Simulation summary

Within HSE06 hybrid DFT, Ba3Au2Cd2As4 [P-3m1] is found to have a compression modulus of 53 GPa.
Mg2Ti2Pd [I4/mmm, No. 139] was studied in DFT (PBEsol), where its compression modulus equals 80 GPa.
Within DFT (PBEsol), ZrTi2PtO [I4/mcm, No. 140] is found to have a compression modulus of 198 GPa.
Hf3Ta2NbC6 [P-3m1, No. 164] was studied in PET-OMAD-S (machine-learned potential), where its compression modulus equals 263 GPa.
Ca2MgO3 [P-3m1, No. 164] was studied in MACE-MPA-0 (machine-learned potential), where its compression modulus equals 115 GPa.
BaHfV2O8 [P-3m1, No. 164] was studied in PET-OMat-S (machine-learned potential), where its compression modulus equals 63 GPa.
Hg4SeS2Te [Pm] was studied in Stillinger-Weber (force field), where its compression modulus equals 56 GPa.
Within DFT-LDA, CdGaAsS [R3m, No. 160] is found to have a compression modulus of 72 GPa.
Within DFT (PBEsol), Ba3La [P4/mmm, No. 123] is found to have a compression modulus of 12 GPa.
Sc2RuCo [P4/mmm] was studied in HSE06 hybrid DFT, where its compression modulus equals 141 GPa.
Cu2InAlTe4 [I-4] was studied in PET-OMat-S+D3(BJ) (machine-learned potential), where its compression modulus equals 53 GPa.
MgHg4S5 [I-4m2, No. 119] was studied in PET-MAD-S 1.6 (machine-learned potential), where its compression modulus equals 55 GPa.
Within PET-OMat-S (machine-learned potential), Cu2CoSiS4 [Pc, No. 7] (remark: not the ground state) is found to have a compression modulus of 77 GPa.
NaAgPbCdCl6 [R3] was studied in DFT (PBEsol), where its compression modulus equals 34 GPa.
Within DFT (PBEsol), Rb3AuI2 [Immm, No. 71] is found to have a compression modulus of 11 GPa.
Within DFT (PBEsol), Sc2SnSe4 [Fd-3m] is found to have a compression modulus of 53 GPa.